{"formula": "Ti4W2NbMoSi8", "sg": "Amm2", "xc": "r2SCAN", "average nearest-neighbor distance around Nb (CN = 12) [Å]": 2.795}